Calculated properties

r2SCAN+rVV10 predicts that the mercury beryllium selenide Hg3BeSe4 (space group I-42m, No. 121) has a smallest splitting between the lowest and next conduction bands near the conduction band minimum of 2.14 eV, a m*_e along the lightest axis of 0.04 m0, an electron effective mass in the heaviest direction of 0.07 m0, a splitting between the spin-up and spin-down conduction band minima of 0.00 eV, an interband spacing to the next-higher band at the electron band edge of 2.23 eV and a smallest energy separation to the next band among states near the valence band maximum of 0.00 eV.
r2SCAN with independent particles and HSE06's gap, where absorption reaches 1 per μm predicts that the cesium thallium oxide CsTlO (space group C2/m, No. 12) (gap: HSE06, wavelength: 589, thickness: 500) (remark: by direct transitions alone, 0.42 eV above the indirect gap) has an optical absorption edge taken at α = 1 μm⁻¹ of 2.61 eV.